cubic Ca<sub>6</sub>Sc<sub>4</sub>Mg<sub>19</sub> in F-43m | r²SCAN | density: 1.84 g/cm³ | energy above competing phases: 82 meV/atom | cohesive energy: 2.12 eV/atom | states at Fermi level: 0.66 per eV per atom
YTi3O6 in C2/m, no spin | r²SCAN | density: 4.49 g/cm³ | cohesive energy: 6.80 eV/atom | states at Fermi level: 0.364 per eV per atom
SmCu(CN2)2 in R-3m | r²SCAN | density: 3.69 g/cm³ | energy above competing phases: 215 meV/atom
Nb6Sb4HTe10 in Cm, no spin | r²SCAN+rVV10 | density: 7.93 g/cm³ | cohesive energy: 4.18 eV/atom | states at Fermi level: 0.325 per eV per atom
ZnI2 in P1 | r²SCAN | density: 4.66 g/cm³ | energy above competing phases: 45 meV/atom | cohesive energy: 1.99 eV/atom; vs lab value: ZnI2 (I41/acd): density = 4.74 g/cm³ (298 K), cohesive energy = 1.83 eV per atom
rhombohedral TlBa<sub>2</sub>TaO<sub>6</sub> in R-3 | r²SCAN | density: 8.39 g/cm³ | energy above competing phases: -38 meV/atom | cohesive energy: 5.77 eV/atom
hexagonal Zr<sub>2</sub>TiO<sub>3</sub> in P-62m | r²SCAN | density: 6.33 g/cm³ | energy above competing phases: 49 meV/atom | cohesive energy: 6.92 eV/atom | states at Fermi level: 0.04 per eV per atom
monoclinic Al<sub>8</sub>Mo<sub>11</sub>ReN<sub>24</sub> in C2 | r²SCAN | density: 7.01 g/cm³ | energy above competing phases: 29 meV/atom | cohesive energy: 5.76 eV/atom | states at Fermi level: 0.10 per eV per atom
trigonal Li<sub>2</sub>Ag<sub>6</sub>Ru<sub>3</sub>IrO<sub>12</sub> in P312 | r²SCAN | density: 7.58 g/cm³ | cohesive energy: 4.27 eV/atom | states at Fermi level: 0.14 per eV per atom
tetragonal Rb<sub>2</sub>UO<sub>4</sub> in I4/mmm | r²SCAN+U | density: 5.92 g/cm³ | energy above competing phases: -90 meV/atom
triclinic V<sub>13</sub>O<sub>14</sub> in P-1 | r²SCAN | density: 5.46 g/cm³ | energy above competing phases: 43 meV/atom | cohesive energy: 6.02 eV/atom | states at Fermi level: 0.34 per eV per atom
triclinic Lu<sub>7</sub>NbSn<sub>16</sub> in P-1 | r²SCAN | density: 9.10 g/cm³ | energy above competing phases: 29 meV/atom | cohesive energy: 4.14 eV/atom | states at Fermi level: 0.37 per eV per atom